- (001)-oriented BaHfSe3 surface (Cmcm), 10.4 Å thick layer: HISS+SOC electron affinity 3.20 eV
- TaNb2WS8 (R3m), Br substituting for S (site 5 of 8), 1 in 24: HSEsol density of electronic states g(E) within roughly 0.4 eV on either side of the Fermi level 0.423 states/eV per atom
- Mn4N3 (I4/mmm), Cu substituting for Mn (5-fold site), substitution level 1/20: DFT (r2SCAN) ΔE_sub 1.89 eV
- (110)-oriented Fe5Sn surface (C2/m), 14.2 Å thick layer: DFT (PBEsol) theoretical E_gap 0.00 eV